DFT results

## Pd2Se3S (space group P21)
rVV10 results
formation energy: -0.27 eV/atom

## Mg2Cd2SnSiO8 (space group Imm2)
PW91 results
remark: doubtful: it includes the strain energy of another functional's geometry
formation energy: -1.93 eV/atom

## PbBi (space group P21/m)
PET-OMAD-S (machine-learned potential) results
remark: doubtful
formation energy: 0.02 eV/atom

## Mo2RuIrO8 (space group P2/m)
MS2 results
remark: doubtful: it includes the strain energy of another functional's geometry
formation energy: -1.50 eV/atom

## TiNbGe2 (space group Cmmm)
DFT (PBE) results
remark: doubtful: it includes the strain energy of another functional's geometry
formation energy: -0.31 eV/atom

## MgZn3O4 (space group Cm)
RPBE results
remark: doubtful: it includes the strain energy of another functional's geometry
formation energy: -1.68 eV/atom

## PtZnGa8 (space group C222)
PET-MAD-S 1.6 (machine-learned potential) results
formation energy: -0.13 eV/atom

## Sc2Ge2Se5 (space group P-3m1)
SCAN results
remark: doubtful: it includes the strain energy of another functional's geometry
formation energy: -1.09 eV/atom

## pyrite palladium diselenide
DFT (PBE) results
remark: doubtful: it includes the strain energy of another functional's geometry
formation energy: -0.24 eV/atom

## CoNiAs2 (space group Pnnm)
DFT-LDA results
remark: doubtful: it includes the strain energy of another functional's geometry
formation energy: -0.33 eV/atom

## α-cristobalite silicon(IV) oxide (space group P43212)
DFT (PBEsol) results
formation energy: -2.85 eV/atom
experiment: formation enthalpy = -906 kJ/mol, or -3.13 eV/atom (α-cristobalite, 298 K)

## CaAl2Si2 (space group P-3m1)
DFT (PBE) results
formation energy: -0.30 eV/atom

## KPd2O3 (space group R-3m)
MACE-MPA-0 (machine-learned potential) results
formation energy: -0.92 eV/atom

## HfZrSi4 (space group Pmma)
vdW-DF-C09 results
remark: doubtful: it includes the strain energy of another functional's geometry
formation energy: -0.70 eV/atom

## AuCu3-type ScIn3
DFT (PBEsol) results
formation energy: -0.39 eV/atom

## TiVP2Te6 (space group C2)
rVV10 results
formation energy: -0.15 eV/atom

## HfSiC2 (space group P3m1)
PET-OMat-S (machine-learned potential) results
formation energy: -0.12 eV/atom

## Na4Au2SbAs (space group Amm2)
optB88-vdW results
formation energy: -0.50 eV/atom

## Zn4SeS3 (space group P-43m)
PBEsol+D3(BJ) results
formation energy: -0.71 eV/atom

## Sc2InN3 (space group P-3m1)
DFT (PBEsol) results
formation energy: -1.33 eV/atom

## Ca3SnH2 (space group Cmcm)
PET-OMat-S (machine-learned potential) results
formation energy: -0.64 eV/atom

## boron monoarsenide (BAs) (space group Fmm2), two-dimensional crystal, 1 layer
rVV10 results
formation energy: 0.50 eV/atom

## TaTiNb2O8 (space group Pmmm)
MACE-MPA-0 (machine-learned potential) results
formation energy: -2.79 eV/atom

## CsSbO2 (space group C2/c)
LAK results
remark: doubtful: it includes the strain energy of another functional's geometry
formation energy: -1.75 eV/atom